r²SCAN+rVV10 run on hydrogen-covered GaN(000-1), neutral O atom on N's site, θ_H = 0.75 ML, cell area 1.05 nm² (remark: this method missed its lab check; its electronic state is in doubt; the polar slab has an unscreened field) finished: segregation energy from the fifth atomic layer to the top atomic layer (a threefold site) (negative if favourable) = -0.82 eV